First-principles data

RPBE//r²SCAN+rVV10 predicts that the etch step (*O)SiF3 + CF3(g) → *OCF3 + SiF3(g) (CF3• breaking the last Si-O back bond, from the O side; once the site has reacted with 1 HF) on am-SiO$_{2}$ with 4.1 F per nm² of surface (initial first coordination shell of one Si: F at 1.56, 1.56, 1.57 Å and O at 1.60 Å, in-plane cell area 1.45 nm²) (remark: not checked against measurements; includes a rearrangement after desorption; one patch of a glass that a learned potential made; one site of one small amorphous model; the surface is metastable, as it has a lower form) has a product desorption energy of -0.72 eV.